| Formula | Case | Functional | Remark | Smallest eigenvalue of the static dielectric tensor | Principal static dielectric constant ε_2 (ε_1 ≤ ε_2 ≤ ε_3) | Maximum static dielectric eigenvalue ε_max |
|---|---|---|---|---|---|---|
| oxygen-deficient Sc-doped rutile TiO₂ (2 Ti-site Sc and 1 O vacancy in 24 f.u.) | lowest-energy ordering found, stress-free lattice, symmetry P1, ideal rutile axes chosen so that a ≤ b, single domain, mechanically clamped response at 0 K | r2SCAN+rVV10 with PBEsol's Born charges and ε∞ | this method missed its lab check; the cell is polar, so this may be a frozen ferroelectric's response; undoped rutile TiO2 comes out much too soft | 119 | 226 | 354 |